Calculations on the elementary step Ir(CH2CHCH2)(CO)3* → Ir(CH2CHCH2)(CO)2* + CO* on IrAl(110) with mixed Al/Ir termination with RPBE//rev-vdW-DF2 (remark: this method puts whole depositions too far uphill) yield a reaction energy (each species adsorbed separately) of -1.22 eV. With optB88-vdW//r²SCAN+rVV10, we obtain for the reaction [CHO2]* + Mo(CO)6 → [CHO2]Mo(CO)5* + CO at a full inhibitor layer of HCOOH (bound by HCOOH + NH2* → CHO2* + NH3; 4.3 per nm²) on amorphous Si3N4 with 4.3 NH2 and 4.3 NH per nm² (1.16 nm² cell) (remark: not checked against measurements; its edge-sharing tetrahedra may be unusually reactive; one patch of a glass that a learned potential made; the separated products may be too high; the slab has a lower form) a reaction energy (from the separated reactants to the separated products) of 0.38 eV. Calculations on the surface reaction CH3CHOH_ads → CH2CHOH_ads + H_ads on single-crystal Co(0001) with optB88-vdW//rev-vdW-DF2 (remark: not checked against measurements) yield a reaction energy (each species adsorbed separately) of -0.27 eV. With HSE06-D3(BJ)//r²SCAN+rVV10 with a CCSD(T) cluster correction, we obtain for the reaction SiCl2(g) → SiCl2* (addition to dangling bonds; the Si atom bridges the two sites) at the two atoms of one dimer (bare Si and bare Si) on otherwise H-covered Si(001) with a (2×1) reconstruction (2.36 nm² slab cell) (remark: not checked against measurements) a reaction energy (from the separated reactants to the product) of -2.63 eV. Calculations on the reaction O-H* + MoO2Cl2 → O-MoO2Cl* + HCl at a full inhibitor layer of CF3C2H4SH (bound by CF3C2H4SH + OH* → C3H4SF3* + H2O; 2.7 per nm²) on amorphous Al2O3 with 7.2 OH per nm² (1.11 nm² cell) with optB88-vdW//r²SCAN+rVV10 (remark: not checked against measurements; one patch of a glass that a learned potential made; the slab has a lower form) yield a reaction energy (from the separated reactants to the adsorbed products) of -0.19 eV. With rev-vdW-DF2//r²SCAN+rVV10, we obtain for the etch step *GeF + *O + HF(g) + H2O(g) → *GeF-F + *O-H + H2O(g) (HF splitting its H-F bond over GeF and O, with H2O as the proton's relay) on GeO2(110) (rutile, fluorinated, terminal F: 5.6 nm⁻², bridging F: 5.6 nm⁻²) (lateral cell area of 1.07 nm²) (remark: not checked against measurements; other bonds change too; sensitive to the slab's thickness) a reaction energy (from the separated reactants to the separated products) of 0.81 eV, a reaction energy (from the separated reactants to the adsorbed products, before desorption) of 0.68 eV and a desorption energy of the gaseous product of 0.13 eV. Calculations on the elementary step MoO2(C2H5)Cl* + * → MoO2Cl* + C2H5* on Mo(110) with RPBE//rev-vdW-DF2 (remark: this method puts whole depositions too far uphill) yield a reaction energy (each species adsorbed separately) of -0.38 eV. With r²SCAN+rVV10, we obtain for the reaction Si-H + H2 → Si-H + H2 of one molecule with one Si-H bond in hydrogenated amorphous silicon nitride (a-SiN:H, 20 at.% H, Si44N62H26 supercell) (3 typical bonds, averaged) (remark: this method missed its lab check on reaction energies; the glass is a bond-switching model; an exchange, so it measures only a rearrangement of the glass) a reaction energy (from the free gas and the empty glass, with the by-product removed to the gas, negative if favourable) of 0.00 eV. Calculations on the reaction HfCp(NMe2)3 → C11H22HfN3* + H* (by C-H scission; HfCp(NMe2)3 = (cyclopentadienyl)tris(dimethylamido)hafnium) at a full inhibitor layer of 1,3-dimethylimidazol-2-ylidene (bound by IMe → C5H7N2* + ½ H2; 3.8 per nm²), less one molecule per cell, on Ru(0001) (clean surface) (lateral cell area: 1.57 nm²) with r²SCAN+rVV10 (remark: not checked against measurements; a product has no bond to the surface, and might desorb) yield a reaction energy (from the separated reactants to the adsorbed products) of -0.04 eV. Calculations on SiH3Cl* → SiH2Cl* + H* on the Si-terminated Mo3Si(110) surface with optB88-vdW//rev-vdW-DF2 (remark: not checked against measurements) yield a reaction energy (each species adsorbed separately) of 0.27 eV. Calculations on the reaction SiH4* + F* → SiH3* + HF* on Si-terminated TaSi2(10-12) with optB88-vdW//rev-vdW-DF2 (remark: not checked against measurements) yield a reaction energy (each species adsorbed separately) of 0.87 eV. Calculations on the reaction RhO(Cp)* → Rh(Cp)* + O* on Rh(211) with r²SCAN+rVV10//rev-vdW-DF2 (remark: this method puts whole depositions too far uphill; a bond is so stretched that an adsorbate may be little more than its pieces; the slab's lower magnetic state isn't used) yield a reaction energy (each species adsorbed separately) of 0.04 eV. With r²SCAN+rVV10, we obtain for the reaction Mo(CO)6 → Mo(CO)5* + CO* at a full inhibitor layer of benzaldehyde (bound by benzaldehyde → C7H5O* + ½ H2; 2.0 per nm²) on bare W(110) (1.48 nm² cell) (remark: not checked against measurements) a reaction energy (from the separated reactants to the adsorbed products) of -1.68 eV. With rev-vdW-DF2//r²SCAN+rVV10, we obtain for the etch step Cl2(g) → Cl (on 1 Ge) + Cl (on 1 Si) (Cl2 breaking its Cl-Cl bond) on bare Si0.5Ge0.5(100), with buckled dimers (p(2×2)) (periodic slab with a lateral area of 1.22 nm²) (remark: not checked against measurements; one random arrangement of the alloy) a reaction energy (from the separated reactants to the product) of -4.32 eV. With r²SCAN+rVV10//rev-vdW-DF2, we obtain for MoOCl* → MoO* + Cl* on the Si-terminated Mo5Si3(110) surface (remark: this method puts whole depositions too far uphill) a reaction energy (each species adsorbed separately) of 0.19 eV. With optB88-vdW//rev-vdW-DF2, we obtain for the Ir(211) surface reaction cyclo[CH2CH2CH2CHCH2CH2CHCH]* → 1,5-cyclooctadiene* + H* (cod: 1,5-cyclooctadiene) (remark: not checked against measurements) a reaction energy (each species adsorbed separately) of -0.70 eV. Calculations on the reaction SiH* → H* + Si* on Ru/Si-terminated CsCl-type RuSi(110) with RPBE//rev-vdW-DF2 (remark: not checked against measurements) yield a reaction energy (each species adsorbed separately) of 0.26 eV. With ωB97M-V//r²SCAN+rVV10, we obtain for the ligand transfer F* + Si(CH3)4 → CH3* + SiF(CH3)3, which hands CH3 to a top Sn atom (originally bonded to 6 F) on SnF4 (001) (lateral cell area of 1.65 nm²) (remark: not checked against measurements) a reaction energy (from the separated reactants to the separated products) of -1.61 eV. With PBE0-D3(BJ) on r²SCAN+rVV10 geometries, we obtain for the reaction Si-N + H2 → Si-H + H-N of one molecule with one Si-N bond in Si2N2O (amorphous) (cleavage of one typical 1.69 Å bond between the attacked Si (bonded to 1 O, 3 N) and N (bonded to 3 Si, at 90° and 156° to the cleaved bond)) (remark: the same calculation in r2SCAN+rVV10 missed its lab check on reaction energies; a learned potential made the glass; the attacked bond doesn't fully break) a reaction energy (from the free gas and the empty glass, negative if favourable) of 2.04 eV. Calculations on the reaction Mo(CO)6 → Mo(CO)5* + CO at a full inhibitor layer of HCOOH (bound by HCOOH + OH* → CHO2* + H2O; 4.1 per nm²) on a-SiO2 with a surface OH coverage of 4.1 per nm² (lateral cell area: 1.45 nm²) with HSE06-D3(BJ)//r²SCAN+rVV10 (remark: not checked against measurements; one patch of a glass that a learned potential made; the slab has a lower form) yield a reaction energy (from the separated reactants to the adsorbed products) of 0.57 eV. With r²SCAN+rVV10//rev-vdW-DF2, we obtain for CH3C(C)CH3(ad) → CH3C(C)CH2(ad) + H(ad) on β-Mo2N(001) (Mo/N-terminated) (remark: not checked against measurements) a reaction energy (each species adsorbed separately) of -0.08 eV. With rev-vdW-DF2//r²SCAN+rVV10, we obtain for the reaction O-[C6H11]* + Ru(EtCp)2 → O-Ru(EtCp)* + [C6H11]EtCp (Ru(EtCp)2 = bis(ethylcyclopentadienyl)ruthenium) at a full inhibitor layer of 3-hexyne (bound by hexyne + H* → C6H11*; 2.7 per nm²) on a-TiO2 with a surface OH coverage of 4.1 per nm² (lateral cell area: 1.46 nm²) (remark: not checked against measurements; one patch of a glass that a learned potential made) a reaction energy (from the separated reactants to the adsorbed products) of 0.91 eV. Calculations on the reaction Hf(NMe2)4 → HfC8H24N4(H)* (in which the surface's O-H bond parts, with what it took from the surface in brackets; Hf(NMe2)4 = tetrakis(dimethylamido)hafnium) at a full inhibitor layer of hexamethyldisilazane (bound by SiMe3(NHSiMe3) + H* → SiC3H9* + SiC3H11N; 2.5 per nm²) on a-HfO2 with a surface OH coverage of 6.7 per nm² (lateral cell area: 1.19 nm²) with r²SCAN+rVV10 (remark: not checked against measurements; a product has no bond to the surface, and might desorb; one patch of a glass that a learned potential made) yield a reaction energy (from the separated reactants to the adsorbed products) of -0.75 eV. With optB88-vdW//rev-vdW-DF2, we obtain for the reaction Mo((CH3)3CN)2(N(CH3)2)2* → Mo((CH3)3CN)2(N(CH3)2)* + N(CH3)2* on Si-terminated tetragonal MoSi2(112) (remark: this method puts whole depositions too far uphill) a reaction energy (each species adsorbed separately) of -1.40 eV.